Simulation summary

formula  space group  system  theory  mean electron mass [m_e]
ScInBi2O6  R3  -  PBE  0.78
LaBiAl2O6  P42/mcm, no. 132  -2% (001) biaxial strain  PBEsol  0.41